Calculated properties

K₃NaVBr₆ (R-3m) | r²SCAN+U+rVV10 | in-plane electron effective mass m*ab: 0.44 m_e | electron effective mass along c: 0.46 m_e
Ba₃Ga₂As₄ (C2/c) | r²SCAN+rVV10 shifted to the HSE06 gap | refractive index at 589 nm in a direction 43° from the a axis: 3.84 | 589 nm refractive index for polarization 39° off the c-axis: 4.01 | refractive index along the b axis at 589 nm: 4.21
Sc₈AuGa₂ (C2/m) | r²SCAN | plasma energy: 1.20 eV | root-mean-square Fermi velocity: 1.38 ×10⁵ m/s | λ × ρ0: 53.0 ×10⁻¹⁶ Ω m² | smallest principal plasma frequency: 0.99 eV | highest plasma frequency ωp in any direction: 1.48 eV | ρλ along the most favorable axis: 35.6 ×10⁻¹⁶ Ω m²
TlH₂AsO₄ (Fdd2) | r²SCAN | E_form: -1.18 eV per atom